Within PET-OMat-S (machine-learned potential), Ga$_2$AlBAs$_4$ (No. 156) (lattice parameters set to Ga$_2$AlBP$_4$ values) (remark: without LO-TO splitting) is found to have a highest zone-center phonon frequency of 655 cm⁻¹.
trigonal MoTa5CN5 (P3m1, #156) was studied in SevenNet-0 (machine-learned potential), where its lowest optical phonon at the zone centre (negative if imaginary) equals 46.01 cm⁻¹.